Simulation summary

formula	method	remark	result	measured
VNi3 on GaN(000-1)	DFT-r2SCAN	-	interface energy 2.28 J/m²	-
TaGe2 on 4H-SiC(000-1)	DFT-r2SCAN	-	interface energy 2.33 J/m²	-
tetragonal LaOCl(001)/face-centered cubic Au(100)	r2SCAN+rVV10	an idealized interface; this method failed its lab check	inverse interface capacitance with relaxed ions 2.1 m²/F; added equivalent oxide thickness with relaxed ions 0.7 Å	-
TiAl(101) on ZrSiO4(100) (zircon structure)	r2SCAN+rVV10	this method failed its lab check	work of separation 1.25 J/m²; work of adhesion (at most twice the metal's surface energy) 1.25 J/m²; contact angle 113 degrees	-
B2 LiTl(100)/wurtzite-stannite Cu2CdSiSe4(110)	r2SCAN+rVV10	-	shortest distance across 2.59 Å; interface dipole -1.01 eV	-
tetragonal TiAl(001)/hexagonal InN(10-10)	r2SCAN+rVV10	this method failed a lab check: work of separation	work of separation 5.36 J/m²	-
cubic Sc3InN(111) contact to 6H SiC(0001)B	r2SCAN+rVV10 with HSE06 band edges	this method failed a lab check: a barrier's change between two metals on one substrate	electron barrier 0.45 eV; hole barrier 2.47 eV	-
tetragonal CuInS2(101) covered by tetragonal CuAlSe2(101)	r2SCAN+rVV10 with dielectric-dependent hybrid r2SCAN band edges	not checked against measurements	valence offset (film less substrate) -0.18 eV; conduction offset (film less substrate) 1.23 eV	-
hexagonal Sr(0001) contact to cubic BAs(110)	r2SCAN+rVV10 with HSE06 band edges	this method failed a lab check: a barrier's change between two metals on one substrate	electron barrier 1.31 eV; hole barrier 0.44 eV	-
Au on diamond(111)	r2SCAN with HSE06 band edges	this method failed its lab check	electron barrier 3.90 eV; hole barrier 1.39 eV	Au on C (diamond): Schottky barrier for holes = 1.71 eV (300 K)
Ba(110) on a MoSi-terminated Mo3Si(001) substrate	r2SCAN+rVV10	-	work of separation 2.08 J/m²; work of adhesion (at most twice the metal's surface energy) 0.80 J/m²; contact angle 0 degrees; spacing 2.70 Å	-
CdS0.1875Se0.8125/InP0.875Sb0.125 on InP0.875Sb0.125(110)	HSE06 with spin–orbit coupling	this method failed a lab check: barrier for electrons	electron barrier from the first layer into the second 0.121 eV	-
β-Al1.5In0.25Ga0.25O3/β-AlGaO3 on β-Al0.25Ga1.75O3(−201)	a dielectric-dependent hybrid with spin–orbit coupling	-	electron barrier from the first layer into the second -0.186 eV; theoretical first layer's gap 6.293 eV; theoretical second layer's gap 6.143 eV	-
crystalline Ir3Ta on amorphous HfO2 with 7 O/nm² between them	DFT-r2SCAN	a learned potential made the glass	work function of the parted electrode 5.846 eV; unrelaxed work of separation 3.198 J/m²	-
Al3Hf on an a-ZrO2 substrate	DFT-r2SCAN	a learned potential made the glass	work function of the parted electrode 4.033 eV; unrelaxed work of separation 2.224 J/m²	-
Sr3Hf on amorphous ZrO2	r2SCAN with HSE06 band edges	a learned potential made the glass; doubtful	hole barrier 4.358 eV	-